Calculations on B on Si's site in InSi8P (R3m) with the study of a defect (r2SCAN, against HSE06's band edges) yield an E_f(defect) at EF = (EV + EC)/2 for the most favorable chemical potentials of 1.00 eV.
With the study of a defect (r2SCAN+rVV10, against HSE06's band edges), we obtain for Ca substituting for Bi (Ca_Bi) in Bi2S2Se (R-3m) an E_f(defect) at EF = (EV + EC)/2 for the most favorable chemical potentials of 0.49 eV.